We ran PET-OMat-S (machine-learned potential) on orthorhombic YNi<sub>4</sub>Si (space group Cmmm) and found that its wavenumber of the lowest-lying optical phonon at the Brillouin zone centre (negative if imaginary) is 109.3 cm⁻¹.
We ran hybrid DFT (HSE06) on orthorhombic SnWO<sub>5</sub> (space group Amm2) and found that its calculated E<sub>g</sub>^dir is 1.753 eV and its harmonic mean of the directional hole effective masses is 2.093 m_e.
We ran HSE06+D3 on monoclinic Sc<sub>2</sub>Br<sub>4</sub>ICl (space group Cm) and found that its calculated VBM–CBM gap is 3.8 eV.
We ran DFT-PBEsol on hexagonal Zr<sub>3</sub>Rh<sub>2</sub>NiGa<sub>3</sub> (space group P-62m) and found that its average volume per atom is 16 Å^3/atom.
When tetragonal CdPbSe<sub>2</sub> (space group P4/mmm) is calculated with DFT-PBEsol, the average volume per atom is 25 Å^3/atom.
When orthorhombic Rb<sub>2</sub>K<sub>3</sub>AuO<sub>2</sub>Te (space group Pmm2) (keeping the Rb<sub>2</sub>K<sub>3</sub>AgO<sub>2</sub>Te lattice) is calculated with DFT (r2SCAN), the ε(0) is 7.
We ran EAM (force field) on orthorhombic NiPd<sub>5</sub> (space group Cmmm) and found that its bulk modulus B is 189 GPa.
We ran MACE-MPA-0 (machine-learned potential) on cubic NaPd<sub>2</sub>H (space group Fd-3m) and found that its wavenumber of the lowest-lying optical phonon at the Brillouin zone centre (negative if imaginary) is 34.38 cm⁻¹.
When monoclinic WSTe (space group C2/m) is calculated with rVV10, the average volume per atom is 23 Å^3/atom.
When NiCo2Al3 (space group P4/mmm) is calculated with WC, the average volume per atom is 12 Å^3/atom.
We ran DFT-PBEsol on tetragonal CdAl<sub>2</sub>Te<sub>4</sub> (space group P-42m) and found that its elastic stiffness constant C<sub>13</sub> is 22.78 GPa, its elastic stiffness constant C<sub>33</sub> is 43.39 GPa, its elastic stiffness constant C<sub>44</sub> is 19.82 GPa, its VRH Poisson's ratio is 0.288, its longitudinal sound velocity v<sub>l</sub> (polycrystalline) is 3.308 km s⁻¹ and its polycrystalline transverse sound velocity is 1.805 km s⁻¹.
We ran MACE-MPA-0 (machine-learned potential) on BaMgTl3 (space group I-4m2) (remark: without LO-TO splitting) and found that its highest-frequency Γ mode without LO–TO splitting is 143 cm⁻¹.
When tetragonal FeCoPt<sub>2</sub> (space group P4/mmm) is calculated with hybrid DFT (HSE06), the calculated VBM–CBM gap is 0.0 eV.
When rhombohedral Al<sub>5</sub>P<sub>3</sub>AsSb (space group R3m) (keeping the Ga<sub>5</sub>P<sub>3</sub>AsSb lattice) is calculated with MACE-MPA-0 (machine-learned potential) (remark: without LO-TO splitting), the highest-frequency Γ mode without LO–TO splitting is 433 cm⁻¹.
When cubic trimanganese silicide (Mn<sub>3</sub>Si) (space group Pm-3m) is calculated with SevenNet-0 (machine-learned potential), the wavenumber of the lowest-lying optical phonon at the Brillouin zone centre (negative if imaginary) is -142.0 cm⁻¹.
We ran MS0 on orthorhombic HfTi<sub>2</sub>Fe (space group Immm) and found that its average volume per atom is 16 Å^3/atom.